## InSe(0001) [P6_3/mmc] on top of Ba3Nb2O8(0001)
r2SCAN+rVV10 with HSE06 band edges results
valence offset (film less substrate): 0.247 eV
conduction offset (film less substrate): -4.82 eV